| Formula | Symmetry | Case | Theory | Energy relative to the unstrained cell [meV/atom] | Uniaxial stress, positive in tension [GPa] |
|---|---|---|---|---|---|
| LiBaGaF6 | P-31c | -0.5% uniaxial strain along [0001] | PBE | 0.117 | -0.287 |